When an In atom (bonded to 6 O at 2.10 to 2.41 Å) in amorphous InGaZnO_x (In/Ga/Zn molar ratio 10/1/1) (melt-quench model no. 5, without defects) is calculated with HSE06 on r2SCAN geometries (remark: such values missed their lab check, which had only other elements; a learned potential made the glass), the QCC C_Q for In-115 is 239 MHz.
When a Ni-for-Hf substitution in monoclinic hafnia (charge state -2, 2 unpaired electrons, free-carrier scattering neglected, defect concentration 1 × 10²⁰ cm⁻³, directionally averaged) is calculated with r2SCAN + T-matrix and Boltzmann transport (remark: this method missed its lab check on dopants that give free carriers; the defect's scattering is probably a little low; leaves out scattering by the defect's spin or reorientation; the host's anharmonic force constants fit less well than usual), the κ_L at 200 K is 16.6 W m-1 K-1, the κ_L at 400 K is 8.49 W m-1 K-1 and the κ_L at 600 K is 5.89 W m-1 K-1.
When a Re-for-Ta substitution in tantalum hemicarbide in P-3m1 (element-rich limits at μ_i = μ_i(pure element) or where a vacancy formation energy reaches zero, other compounds neglected) is calculated with PBEsol on r2SCAN geometries (remark: not checked against measurements), the Re impurity formation energy in the Ta-rich limit, referenced to bulk Re is 1.10 eV and the Re impurity formation energy in the C-rich limit, referenced to bulk Re is 0.10 eV.
When interstitial C in Zn4SeS3 in P-43m (an ordered alloy) is calculated with DD-RSH-CAM, the distance between C and its nearest neighbor S in the -2 charge state is 1.77 Å.
We ran r2SCAN+rVV10 on the reaction Ta-N-H* + TiCl4 → Ta-N-TiCl3* + HCl (next cycle's ligand exchange; following N-H* + TaCl5 → N-TaCl4* + HCl and then N-TaCl4* + NH3 → N-TaCl3(NH2)* + HCl and then N-TaCl3(NH2)* + NH3 → N-TaCl2(NH2)2* + HCl and then N-TaCl2(NH2)2* + NH3 → N-TaCl(NH2)3* + HCl and then N-TaCl(NH2)3* + NH3 → N-Ta(NH2)4* + HCl; the grafted Ta is bonded to one NH of the surface) on β-Si3N4(0001) (NH2: 6.0/nm², NH: 6.0/nm²) (1.50 nm² surface cell) (remark: the saddle covers only a later part of the step) and found that its TS bond length of the new Ti-N bond is 1.96 Å, its saddle-point distance R(N···H) of the bond broken in the reaction is 1.43 Å, its saddle-point distance R(Ti···Cl) of the bond broken in the reaction is 4.01 Å and its lower bound on the imaginary frequency of the transition state is 363 cm-1.
When the surface step CHCC* → CH* + C2* on Al-terminated ZrAl3(110) with the D0₂₃ structure is calculated with harmonic transition-state theory on r2SCAN+rVV10//rev-vdW-DF2 (remark: the same calculation in rev-vdW-DF2 missed its lab check on barriers), the base-10 logarithm of the forward reaction rate constant in s⁻¹ at 200 °C is -3.7, the base-10 logarithm of the forward reaction rate constant in s⁻¹ at 300 °C is -0.8, the base-10 logarithm of the forward reaction rate constant in s⁻¹ at 400 °C is 1.3 and the log10 of the reverse rate coefficient in s⁻¹ per surface site at 300 °C, for unit coverages of the reacting species is 2.1.
When an H atom (of a hydroxyl; nearest O at 0.971 and 2.40 Å; its O has In at 2.17 Å (which has 5 O), In at 2.26 Å (6 O), Zn at 2.26 Å (5 O)) at interstitial H (charge +1; as a hydroxyl; nearest metals In at 2.6 Å, Zn at 2.7 Å, In at 2.8 Å, Zn at 2.9 Å and In at 3.0 Å) in amorphous InGaZnO_x (In/Ga/Zn molar ratio 1/2/1) is calculated with HSE06 on r2SCAN geometries (remark: such values missed their lab check, which had only other elements; a learned potential made the glass), the C_Q(²H) is 0.286 MHz and the quadrupolar asymmetry parameter η_Q is 0.04.
We ran LDA on polar orthorhombic (Pca21) Hf0.5Zr0.5O2 with Zn on 3.12% of the cation sites and compensating vacancies on 1.56% of the O sites ((111)-oriented film at +2% epitaxial strain, biaxial, one Zr16Hf15ZnO63 special quasirandom structure, uniform switching through the t-phase) (remark: not checked against measurements; the tetragonal structure is distorted) and found that its ferroelectric switching barrier is 26.3 meV per formula unit, its energy difference between the reversed and initial states at fixed dopant positions is 4.3 meV per formula unit and its P_s = ΔP/2 along the c axis is 46.8 μC/cm².
We ran ωB97M-V/SMD//B3LYP-D4 on the aqueous cleavage of the Si-O bond of Si(OH)2F-OSi(OH)3 (a cluster model of SiO2) by H3PO4 (no further explicit waters, etchant at 1 mol/L, associative path) (remark: this method missed its lab check) and found that its relative free energy of the product complex (PC) at 25 °C, with the sum of the isolated reactants set to zero is 18.7 kJ/mol.
When a Co-for-Zr substitution in PZO in Pbam is calculated with r²SCAN (remark: this charge state isn't settled), the distance between Co and its nearest neighbor O in the -1 charge state is 1.83 Å and the off-centre displacement of the Co atom at charge -1 is 0.07 Å.
When a H-for-Sb substitution in Al8SbAs7 in F-43m (chemically ordered alloy) is calculated with HSE06, the distance between H and its nearest neighbor Al in the +2 charge state is 1.91 Å, the off-centre displacement of the H atom at charge +2 is 0.91 Å, the distance between H and its nearest neighbor Al in the 0 charge state is 1.67 Å, the off-centre displacement of the H atom at charge 0 is 1.32 Å, the distance between H and its nearest neighbor Al in the -2 charge state is 1.63 Å and the off-centre displacement of the H atom at charge -2 is 1.33 Å.
When the reaction AsH2C(CH3)3(g) → AsHC(CH3)3* + H* (dissociative adsorption) at the two atoms of one dimer (bare As and bare As) on clean GaAs(001)-β2(2×4) (dimer of the uppermost layer, lateral cell area of 2.55 nm²) is calculated with r2SCAN+rVV10 (remark: this method missed its lab check on barriers; a higher saddle may lie on the way; the adsorbed state is at another site), the activation barrier relative to the adsorbed state is 2.79 eV.
We ran PBE0-D3(BJ)/SMD//B3LYP-D4 with no outer waters on the aqueous conversion of [Mg(C2O4)(OH)(H2O)3]⁻ (octahedral, singlet, ligand bound by 2 carboxyl O) to [Mg(C2O4)(OH)(H2O)]⁻ (tetrahedral, singlet, ligand bound by 2 carboxyl O) (balanced by liquid water; ligand, in any protonation state: oxalate) (remark: not checked against measurements) and found that its standard free energy change ΔG° at 25 °C is 7.1 kJ/mol.
When selenium-doped SiGe (F-43m) with a dopant concentration of 3.7×10²⁰ atoms/cm³ (1.56% of the germanium replaced) (atomically ordered alloy, neutral dopants on a regular lattice, r2SCAN cell of the dopant-free crystal, SOC off) is calculated with HSE06 on r2SCAN geometries (remark: not checked against measurements; its carriers are neither clearly free nor bound), the L-valley energy relative to the conduction band minimum in the undoped host is 0.427 eV.
When aniline adsorbed on α-quartz SiO2(0001) with 9.7 F per nm² (non-dissociative adsorption, θ = 0.70 nm⁻²) is calculated with RPBE-D3//r2SCAN+rVV10 (remark: not checked against measurements), the E_slab+ads − E_slab − E_ads,free is -0.42 eV.
When an O vacancy holding two H (charge +2) in amorphous In-Ga-Zn oxide (In:Ga:Zn = 1:1:2) is calculated with r²SCAN (remark: not checked against measurements; a learned potential made the glass; with the core hole its sign may differ; some sites include a lasting rearrangement of the glass), the initial-state O 1s ΔBE scatter (1σ) among 8 sites, each averaged over O within 4 Å of the defect excluding hydroxyl O, relative to the same atoms without the defect is 0.08 eV.
We ran r2SCAN+rVV10 on the •Ga≡N3 defect near the interface of SiO2 on polar-face GaN (0.7 Å into the GaN from interface 1, the Ga face, (0001), of GaN against SiO2, total charge 0, reaction: among the atoms of Ga-F + H2O, a step that breaks Ga-F, Ga-O and Ga-O and forms Ga-O, Ga-O and Ga-F) (remark: one path at one site in one model; not checked against measurements) and found that its E_IS − [E(neutral passivated site) + E(H2O, gas)] is -0.40 eV and its final-state energy relative to the isolated neutral passivated site and gas-phase H2O is -1.86 eV.
When Fe_3 cluster on TiN(111) with F at 100% of the next-layer N sites (adsorption only, no surface reaction) is calculated with RPBE (remark: the same calculation in r2SCAN+rVV10 missed its lab check; rests on an intact structure that is metastable against reacting with the surface; an idealized termination), the E(heaped or upright) − E(flat-lying) is -0.16 eV.
We ran HSE06 on the complex formed by a Mg-for-Ga substitution and a S-for-O substitution in β-gallium(III) oxide in C2/m (charge 0, spin 1/2, on the O site with 3 Ga at a mean 1.91 Å and the Ga site with 6 O at a mean 2.00 Å, about C1 symmetry, nucleus: O with 3 Ga at 1.86 to 2.03 Å and 1 Mg at 2.14 Å, 2.98 Å from the atom with the most spin) (remark: this charge is never the stable one) and found that its isotropic ¹⁷O hyperfine constant A_iso is -8.54 MHz, its axial component of the ¹⁷O hyperfine tensor, (A∥ − A_iso)/2 is -3.22 MHz, its net unpaired spin inside the atomic Voronoi polyhedron is 0.018 electrons, its s-orbital spin population in the atom's PAW sphere is 0.001 electrons and its p-orbital spin population in the atom's PAW sphere is 0.015 electrons.
When NH2NH on acac-precovered Ru(10-15) (1.8 acac/nm²) (1.69 nm² cell, acac: acetylacetonate) is calculated with RPBE//rev-vdW-DF2 (remark: the same calculation in rev-vdW-DF2 missed its lab check on clean surfaces; the clean surface's cell may differ in width), the adsorption energy penalty vs. the clean surface (positive = weaker binding) is 0.28 eV.
We ran HSE06 on r2SCAN geometries on cubic BN (F-43m) with C on 6.25% of the B sites (5.3×10²¹ cm⁻³) (periodic array of neutral dopants, at the undoped r2SCAN lattice, site symmetry 3m, no spin-orbit coupling) (remark: not checked against measurements; one dopant per cell can't show mixed charge states) and found that its number of free carriers per dopant atom in the host bands is 0.00.
We ran ωB97X-D3(BJ) on the encounter complex of Al(CH3)2Cl and (CH3)2NNH2 in the gas-phase protolysis yielding Al(CH3N(CH3)NH)(CH3)Cl and CH4 (total electron spin 0) and found that its Al–C distance (bond broken in the reaction) is 1.96 Å, its Mayer bond order for the aluminum–carbon bond that undergoes cleavage in the reaction is 1.07, its H–N distance (bond broken in the reaction) is 1.02 Å, its Mayer bond order for the hydrogen–nitrogen bond that undergoes cleavage in the reaction is 0.96, its aluminum–nitrogen distance for the bond that the reaction forms is 2.04 Å and its Mayer bond order of the new Al–N bond made by the reaction is 0.56.
We ran PBEsol ΔSCF on r2SCAN geometries on the complex formed by a La-for-Hf substitution and a Ta-for-Hf substitution in HZO in Pc (polar orthorhombic phase, Hf and Zr in alternate (001) planes, charge 0, atom: Ta with 7 O at 1.88 to 2.24 Å, part of the defect) (remark: such values missed their lab check, which had only other elements; the frozen core may make Ta's shifts 10 to 20% too large) and found that its Ta 4f core-level binding energy shift relative to substitutional Ta on the Hf site in charge state +1 is -0.24 eV.
When an ordered monolayer of the alkyne C6H10 (Si-H* + R-C≡CH → Si-CH=CHR*, R = butyl) on hydrogen-terminated silicon (110) surface with a single hydrogen atom on every outermost silicon atom (4.79 molecules/nm², 2 per cell) is calculated with r2SCAN+rVV10 on rev-vdW-DF2 geometries (remark: this kind of calculation missed its lab check; such changes were mostly too negative), the change in work function after coating, taken as the vacuum-level step with band bending neglected is -1.12 eV.